DFT results

SrPbCa2Zn2S6 (space group Amm2) was studied in DFT (PBEsol), where its cell volume per atom equals 22.5 Å³ per atom. Zn2HgS3 (space group P1) was studied in rVV10, where its cell volume per atom equals 20.5 Å³ per atom. Within DFT (PBEsol), LaRhPdSbAs (space group P4/nmm) is found to have a cell volume per atom of 20.1 Å³ per atom. Within DFT (PBEsol), Cr2AgS4 (space group C2/m) is found to have a cell volume per atom of 17.4 Å³ per atom. KTiPSe5 (space group C2/m) was studied in HSE06 hybrid DFT, where its cell volume per atom equals 29.9 Å³ per atom. CeRhPb (space group P-62m) was studied in PET-OMat-S (machine-learned potential), where its cell volume per atom equals 23.1 Å³ per atom. Within DFT (PBEsol), NbWGe4 (space group C2/m) is found to have a cell volume per atom of 15.4 Å³ per atom. Nb5MoN6 (space group P-31m) was studied in r2SCAN meta-GGA, where its cell volume per atom equals 10.7 Å³ per atom.